First-principles data

orthorhombic GeS2 (No. 43), valence-band holes
functional: HSE06+SOC
remark: The holes are so heavy that they may hop rather than move in bands, which the calculation assumes
Seebeck coefficient at 900 K (doping 1e+18 per cm³): 851 μV/K
Seebeck coefficient at 900 K (doping 1e+19 per cm³): 653 μV/K
Seebeck coefficient at 900 K (doping 1e+20 per cm³): 455 μV/K
Seebeck coefficient at 900 K (doping 1e+21 per cm³): 256 μV/K

triclinic Ga7AlO12 (No. 2), conduction electrons
functional: HSE06+SOC
Seebeck coefficient at 900 K (doping 1e+18 per cm³): -478 μV/K
Seebeck coefficient at 900 K (doping 1e+19 per cm³): -283 μV/K
Seebeck coefficient at 900 K (doping 1e+20 per cm³): -114 μV/K